{"formula": "In₅N₄P", "sg": "R3m", "case": "external pressure of 20 GPa", "xc": "PBEsol", "atomic volume [Å3/atom]": 15}
{"formula": "AuBiOSe", "sg": "P4/nmm", "xc": "rVV10", "lowest zone-center optical phonon frequency (negative if imaginary) [cm⁻¹]": -82.31}
{"formula": "PtWZr₆", "sg": "I4/mmm", "case": "-2.4% strain along [110], no Poisson relaxation", "xc": "r²SCAN", "remark": "without LO-TO splitting", "highest phonon wavenumber at q = 0 (without LO–TO splitting) [cm⁻¹]": 206}
{"formula": "ZnMnLa₆N₂", "sg": "I4/mmm", "case": "under biaxial strain of +2.4% in the (110) plane", "xc": "r²SCAN", "remark": "doubtful: the cell isn't fully relaxed", "net magnetic moment μ [μ_B/atom]": 0.6}
{"formula": "AlMgTlCl₆", "sg": "P312", "xc": "PBEsol", "ε_s": 9}
{"formula": "AgPt", "sg": "P4/nmm", "case": "on the lattice of RuPt", "xc": "SCAN", "density of electronic states g(E) within roughly 0.2 eV on either side of the Fermi level [states/eV per atom]": 0.741, "mean Fermi speed [10⁵ m/s]": 4.744}
{"formula": "TaNbTiN₃", "sg": "Cm", "xc": "HSE06", "density of electronic states g(E) within roughly 0.2 eV on either side of the Fermi level [states/eV per atom]": 0.454}
{"formula": "CdBe₃SeTe₃", "sg": "R3m", "xc": "PBEsol", "elastic stiffness coefficient c13 [GPa]": 31.24, "elastic stiffness coefficient c33 [GPa]": 128.3, "elastic stiffness coefficient c44 [GPa]": 25.52, "Hill-averaged Poisson ratio": 0.272, "aggregate compressional wave velocity V_P [km/s]": 4.225, "speed of sound (shear waves, polycrystal) [km/s]": 2.365}
{"formula": "L12 Pt₃Mn", "sg": "Pm3̄m", "xc": "PBEsol", "remark": "without LO-TO splitting", "highest phonon wavenumber at q = 0 (without LO–TO splitting) [cm⁻¹]": 210}
{"formula": "VW2", "sg": "C2/m", "xc": "r2SCAN+rVV10", "density of electronic states g(E) within roughly 0.2 eV on either side of the Fermi level [states/eV per atom]": 0.498}
{"formula": "Sc₃Cu₃SeS₅", "sg": "P31m", "xc": "rev-vdW-DF2", "remark": "doubtful", "effective mass of electrons [m_e]": 1.32}
{"formula": "SnIn₄O₈", "sg": "C2/m", "case": "-2.4% strain along [001], no Poisson relaxation", "xc": "PBEsol", "E_strained − E_unstrained [meV atom⁻¹]": 4.530, "uniaxial stress (tension positive) [GPa]": -4.150}